DFT results

Task: estimate the DFT-HSE06 result for a neutral Al-site vacancy (V_Al) (site 5 of 7) in Al7As4P3 [R3m, #160] (42 atoms per supercell) (remark: doubtful: a hybrid seldom loses a moment, so this one has probably kept a false state from its start).
Answer: calculated largest energy gap near the Fermi level 0.656 eV, calculated highest occupied to lowest unoccupied eigenvalue gap 0.000 eV, net spin magnetisation per cell 0.000 μB and largest local magnetic moment (spin contribution) 0.314 μB

Task: estimate the DFT-HSE06 result for a Bi substitutional on Si (Bi_Si) (site 2 of 5) in triclinic CaO5Si2 (1 out of 8).
Answer: calculated largest energy gap near the Fermi level 4.479 eV, calculated highest occupied to lowest unoccupied eigenvalue gap 1.082 eV, net spin magnetisation per cell 1 μB and largest local magnetic moment (spin contribution) 0.176 μB

Task: estimate the HISS result for O substituting for F (site 1 of 5) in NaZr2TiF11 [C2/m] (1 in 22) (remark: doubtful).
Answer: calculated largest energy gap near the Fermi level 2.793 eV

Task: estimate the v2-sregTM result for Mo substituting for Ti in ilmenite-type ZnTiO3 [R-3] (1 in 8).
Answer: calculated largest energy gap near the Fermi level 2.221 eV and calculated highest occupied to lowest unoccupied eigenvalue gap 0.280 eV
When undoped ZnTiO3 (R-3) is measured, the band gap is 3.06 eV.